DFT results

Formula; Space group; Case; Theory; Remark; top zone-centre optical mode [1/cm]
trigonal BaGd2Se3; P-3m1, No. 164; -; PET-OMat-S (machine-learned potential); "not the ground state; without LO-TO splitting"; 167
cubic GaNiPdTi; F-43m, No. 216; -; PET-OMat-S (machine-learned potential); without LO-TO splitting; 213
cubic MgO6Sr2U; Fm-3m, No. 225; -; CHGNet 0.3.0 (machine-learned potential); without LO-TO splitting; 772
monoclinic F3In2; C2/m, No. 12; -; SevenNet-l3i5 (machine-learned potential); without LO-TO splitting; 334
tetragonal Ba2O6PbTa; P4/mmm, No. 123; -; DFT-PBEsol; without LO-TO splitting; 729
orthorhombic C2N2Se; Cmce, No. 64; at 2 GPa; HSE06+D3(BJ); without LO-TO splitting; 2332
tetragonal MgNiSc2; P4/mmm, No. 123; -; MACE-MPA-0 (machine-learned potential); without LO-TO splitting; 222
AuCd2InSe4; Cm; -; PET-MAD-S 1.6 (machine-learned potential); without LO-TO splitting; 212
tetragonal CoLa5Sn; P4/mmm, No. 123; -; MACE-MPA-0 (machine-learned potential); without LO-TO splitting; 100
cubic ordered Ba0.5Ca0.5Ta0.5Nb0.5O3; F-43m, No. 216; -; DFT-PBEsol; without LO-TO splitting; 773
rhombohedral AuBa2BrS2; R-3m, No. 166; -; DFT-PBEsol; without LO-TO splitting; 354
tetragonal Al4Ba; I4/mmm, No. 139; -1.5% biaxial strain in the (001) plane; DFT-r2SCAN; without LO-TO splitting; 330
rhombohedral NaO4U; R-3m, No. 166; +3.6% biaxial strain in the (0001) plane; DFT-r2SCAN; without LO-TO splitting; 783
monoclinic As2HgSn; Cm, No. 8; -; PET-MAD-S 1.6 (machine-learned potential); without LO-TO splitting; 225
BaSeCl; Immm; -; DFT-PBEsol; without LO-TO splitting; 259
YCoMn; Pmma; -; PET-OMat-S (machine-learned potential); without LO-TO splitting; 342